Calculated properties

1. N2 on EtCp-precovered Mo(110) (2.3 EtCp/nm²), 1.75 nm² of surface per periodic cell: rev-vdW-DF2 Bader charge on the adsorbate (net) -1.50 e, change in surface work function after adsorption 0.08 eV, top harmonic vibrational frequency of the adsorbed species 1050 1/cm
2. SiH4 adsorbed on the (211) face of iridium with an existing adlayer of 1.6 acac/nm², 1.82 nm² cell, acac: acetylacetonate: rev-vdW-DF2 (remark: the layer rearranges into a lower form than its reference; it may split as it lands; the search may have missed a lower arrangement of the layer) Bader charge on the adsorbate (net) 0.01 e, change in surface work function after adsorption 0.07 eV, top harmonic vibrational frequency of the adsorbed species 2191 1/cm